When Mn substituting for Sc in Ra2ScCuO4 (space group P4/mmm) (1 in 4) is calculated with HSE06, the theoretical widest gap near the Fermi level is 3.087 eV, the theoretical gap between filled and empty levels is 3.087 eV, the net spin moment of the cell is 4 μB and the largest spin moment on one atom is 3.763 μB.